Simulation summary

When Ga₂CO [P-4m2] is calculated with HSE06, the calculated band gap is 1.77 eV.

When SrNiGaGe₂ [I4mm] (on the lattice of SrNiSnGe2) is calculated with AM05, the near-Fermi-level density of states (DOS, window half-width ≈ 0.2 eV) is 0.352 states/eV per atom.